La2O6U(11-20) in P-3m1, #164, 7.8 Å thick by r2SCAN+rVV10 → computed smallest direct gap 1.984 eV